Simulation summary

Q: What does PBEsol give for Al3 Ba1 Cu6 Eu2 (C2/m)?
A: The volume is 20.2 Å³/atom.

Q: What does PET-OMat-S (machine-learned potential) give for Au6 Cu2 Ti1 Zr3 (I4mm)?
A: The volume is 17.8 Å³/atom.

Q: What does rev-vdW-DF2 give for the (110) face of Ge1 Mo2 Si3 (P4mm) (4.6 Å film)?
A: The work function is 4.45 eV.

Task: estimate the HSE06 result for the (110) face of In4 Rh5 Zr1 (P4/mmm) (4.6 Å film) (remark: doubtful: it includes the strain energy of another functional's geometry).
Answer: surface energy 1.36 J/m2

Task: estimate the PBEsol result for Hf1 P6 Y5 (C2/m).
Answer: density of states within about 0.4 eV of the Fermi level 0.173 states/eV per atom, shear modulus (Hill average) 69.13 GPa, Young's modulus (Hill average) 169.0 GPa, Poisson's ratio (Hill average) 0.222, longitudinal speed of sound in a polycrystal 6.030 km/s and transverse speed of sound in a polycrystal 3.604 km/s

Q: What does LDA give for a free-standing 2D crystal of S2 Se4 Sn2 Ti1 (C2/m) (1 layer)?
A: The density of states within about 0.2 eV of the Fermi level is 0.206 states/eV per atom.

Q: What does r2SCAN+D3(BJ)-ATM give for the (100) surface of Na3AuO2 (P42/mnm) (14.5 Å film)?
A: The surface energy is 0.71 J/m2.

Q: What does Stillinger-Weber (force field) give for Cd2 Hg1 S3 (Cmc2<sub>1</sub>)?
A: The volume is 24.9 Å³/atom.

Q: What does PBEsol give for Sb substituting for Si in Cr3Si (Pm-3n) (1 in 8)?
A: The density of states within about 0.4 eV of the Fermi level is 0.722 states/eV per atom.

Q: What does HSE06 give for the (010) face of In3 Ir1 (Pnma) (12.5 Å film) (remark: doubtful: it includes the strain energy of another functional's geometry)?
A: The surface energy is 1.00 J/m2.

Q: What does PBEsol+D3 give for a neutral Al-on-Te antisite in Al2SnTe (I-42d) (32-atom cell, from the pure elements) (remark: doubtful: it includes the strain energy of another functional's geometry)?
A: The defect formation energy is 2.92 eV.

Task: estimate the r2SCAN result for Ga substituting for Zn in Rb2MgZnF6 (P4/mmm) (1 in 4).
Answer: calculated widest gap near the Fermi level 3.975 eV and calculated gap between filled and empty levels 0.684 eV

Q: What does PET-OMat-S (machine-learned potential) give for the (100) face of Np1 Os2 Si2 (I4/mmm) (4.1 Å film)?
A: The surface energy is 2.16 J/m2.

Task: estimate the PET-OMAD-S (machine-learned potential) result for Cu8 S4 Se1 Te3 (P1).
Answer: volume 19.2 Å³/atom

Q: What does HISS give for a (001)-oriented slab of In2 La1 Pd1 (about 11 Å thick, with Cd for the outermost In)?
A: The calculated band gap is 0.00 eV.

Task: estimate the PBEsol result for the (100) face of Fe1 Pt1 Rh2 (I-4m2) (3.8 Å film).
Answer: net moment 0.99 μB/atom

Q: What does r2SCAN give for a Hf<sub>Zr</sub> center (site 2 of 3) in Al2 Zr3 (P4<sub>2</sub>/mnm) (1 in 24)?
A: The density of states within about 0.4 eV of the Fermi level is 0.937 states/eV per atom.

Task: estimate the MACE-MPA-0 (machine-learned potential) result for the (110) face of pyrite PdN<sub>2</sub> (Pa-3) (6.9 Å film) (remark: doubtful: a label or description may not fit the structure that was computed).
Answer: surface energy -1.31 J/m2

Task: estimate the PBEsol result for Co1 Dy1 In5 (P4/mmm).
Answer: lattice constant a 4.504 Å and lattice constant c 7.391 Å

Q: What does PBEsol give for a Lu<sub>Ba</sub> center in Ba1 Ca2 Se4 Zn1 (Cmcm) (25% Lu) (remark: doubtful)?
A: The net spin moment of the cell is 0.102 μB and the largest spin moment on one atom is 0.007 μB.

Q: What does r2SCAN+D4 give for a free-standing 2D crystal of Al1 P1 S4 (C2/m) (2 layers)?
A: The ionization energy is 6.42 eV.

Q: What does r2SCAN0 give for Al5 Ga3 N4 P4 (P1) (remark: doubtful: it includes the strain energy of another functional's geometry)?
A: The energy of mixing from Ga2NP and Al2NP in the Cm structure is 39.34 meV/atom.

Q: What does LAK give for P substituting for Se in Pd3Tl2Se2 (R-3m) (1 in 8)?
A: The density of states within about 0.4 eV of the Fermi level is 0.462 states/eV per atom.

Q: What does HSE06 give for the (0001) surface of Cs2TaBr6 (P-3m1) (6.3 Å film)?
A: The density of states within about 0.2 eV of the Fermi level is 0.918 states/eV per atom.

Task: estimate the r2SCAN result for a neutral V<sub>Nb</sub> center in Co5 Nb1 Ru1 W1 (Pmm2) (32-atom cell, from the pure elements).
Answer: defect formation energy 4.22 eV

Task: estimate the PBEsol result for Ag1 Fe1 Y3 (P2<sub>1</sub>/m).
Answer: density of states within about 0.2 eV of the Fermi level 1.151 states/eV per atom, shear modulus (Hill average) 16.32 GPa, Young's modulus (Hill average) 44.99 GPa, Poisson's ratio (Hill average) 0.379, longitudinal speed of sound in a polycrystal 3.722 km/s and transverse speed of sound in a polycrystal 1.645 km/s

Q: What does r2SCAN+rVV10 give for Cr4 Fe1 Nb5 (P4/mmm)?
A: The density of states within about 0.2 eV of the Fermi level is 0.825 states/eV per atom, the spin polarisation near the Fermi level is -40.93 % and the largest spin moment on one atom is 1.706 μB.

Task: estimate the N12 result for a neutral H<sub>i</sub> center in Al4 Co2 Cu1 Ni1 (P4/mmm) (32-atom cell).
Answer: density of states within about 0.4 eV of the Fermi level 0.529 states/eV per atom, spin polarisation near the Fermi level -2.66 %, net spin moment of the cell 1.159 μB and largest spin moment on one atom 0.217 μB

Q: What does HSE06 give for Br5 Cs2 I1 Th1 (I4mm)?
A: The density is 4.283 g/cm³, the mean distance to the nearest neighbour is 3.135 Å, the lattice constant a is 8.214 Å, the lattice constant c is 11.77 Å, the mean distance from I to its nearest neighbour is 3.089 Å and the mean distance from Br to its nearest neighbour is 2.828 Å.

Task: estimate the r2SCAN result for a Si<sub>Fe</sub> center in epsilon-Fe (1 in 36) (remark: doubtful: it includes the strain energy of another functional's geometry).
Answer: substitution energy -6.10 eV

Q: What does PBEsol give for a N<sub>O</sub> center (site 2 of 4) in Ba1 O6 Pb1 Zr2 (Cm) (1 in 24)?
A: The net spin moment of the cell is 1 μB and the largest spin moment on one atom is 0.593 μB.

Q: What does r2SCAN give for Cs1 K1 Li1 Sb1 (P2<sub>1</sub>/m)?
A: The volume is 38.8 Å³/atom.